| compound | space group | system | measured | theory | remark | result |
|---|---|---|---|---|---|---|
| corundum V2O3 | R-3c | - | - | DFT (PBE) | doubtful | DOS within ~0.2 eV of EF 0.273 states/eV per atom; electron spin polarization in an energy window around EF 29.84 % |
| rhombohedral NiMn | R3̄m | - | - | DFT (PBEsol) | doubtful | DOS within ~0.2 eV of EF 1.649 states/eV per atom; ⟨vF⟩ 2.811 10⁵ m/s |
| rhombohedral CuSbS₂ (copper antimony disulfide) | R3m | - | - | DFT (PBE) | - | DOS within ~0.2 eV of EF 0.556 states/eV per atom; ⟨vF⟩ 4.374 10⁵ m/s |
| tetragonal MnCo₂Pt₃Ni₂ | P4mm | - | - | DFT (r2SCAN) | - | DOS within ~0.2 eV of EF 0.827 states/eV per atom; electron spin polarization in an energy window around EF -54.63 %; maximum site-projected spin moment 3.417 μB |
| hexagonal ordered Si₀.₅Ge₀.₅ | P6₃/mmc | - | - | DFT (r2SCAN) | - | DOS within ~0.2 eV of EF 0.337 states/eV per atom; ⟨vF⟩ 11.79 10⁵ m/s; VRH shear modulus G 33.03 GPa; polycrystalline Young's modulus (Hill) 87.13 GPa; relative energy E_rel (reference: Cm structure) 456.8 meV per atom |
| trigonal NbMoS₃Se | P3m1 | (101̄0) biaxial strain, ε∥ = +2.4%, ε⊥ = 0 | - | rev-vdW-DF2 | - | DOS within ~0.2 eV of EF 0.478 states/eV per atom; E_strained − E_unstrained 7.552 meV per atom; average of the two in-plane principal stresses (tension taken as positive) 2.683 GPa |
| rhombohedral Au₂Bi₂PNCl₂ | R3m | P = 1.5 GPa | - | rVV10 | - | DOS within ~0.2 eV of EF 0.317 states/eV per atom |
| L12 Pd₃Fe | - | - | ordered moment 2.73 μB (AuCu3 type, for Fe, literature value, atomic order possibly incomplete) | r²SCAN+rVV10 | - | DOS within ~0.2 eV of EF 0.622 states/eV per atom; ⟨vF⟩ 3.855 10⁵ m/s; electron spin polarization in an energy window around EF -48.39 %; maximum site-projected spin moment 3.524 μB |
| trigonal ordered Ge₀.₅Si₂Sn₀.₅C₂ | P3m1 | (112̄0) biaxial strain, ε∥ = +1.6%, ε⊥ = 0 | - | DFT (PBE) | - | DOS within ~0.2 eV of EF 0.144 states/eV per atom; E_strained − E_unstrained 7.519 meV per atom; average of the two in-plane principal stresses (tension taken as positive) 5.618 GPa |
| orthorhombic RuNi₃ | Pmmn | [001]–[100] shear strain: +3.38% | - | DFT (LDA) | - | DOS within ~0.2 eV of EF 1.751 states/eV per atom; E_strained − E_unstrained 2.869 meV per atom; τ 2.454 GPa |
| hexagonal Co2Ge | P63/mmc | at 2 GPa | - | WC | - | DOS within ~0.2 eV of EF 1.089 states/eV per atom |
| monoclinic SrHfSb₆ | Cm | P = 6 GPa | - | LAK | - | DOS within ~0.2 eV of EF 0.411 states/eV per atom |
| hexagonal B₂NAs | P6̄m2 | in the B₂NP lattice | - | LDA+SOC | - | DOS within ~0.2 eV of EF 0.003 states/eV per atom |
| GeS2 | P63/mmc | - | - | DFT (LDA) | - | DOS within ~0.2 eV of EF 0.381 states/eV per atom; relative energy E_rel (reference: I4̄2d structure) 341.4 meV per atom |
| orthorhombic SrTiSi₂ | Pmc2₁ | P = 2 GPa | - | PW91 | - | DOS within ~0.2 eV of EF 0.831 states/eV per atom |
| cubic MnV | Pm3̄m | - | - | DFT (PBE) | - | DOS within ~0.2 eV of EF 0.377 states/eV per atom; ⟨vF⟩ 4.761 10⁵ m/s |